DFT-r2SCAN gives As on O's site in HfSiO4 in I41/amd an As local moment for q = +2 (PAW sphere) of 0.35 μ_B and an As local moment for q = 0 (PAW sphere) of 0.40 μ_B.